DFT results

[r2SCAN meta-GGA] S8Zr21 (I4/m, no. 87): average Bader volume of Zr = 19.4 Å³, average Bader volume of S = 20.9 Å³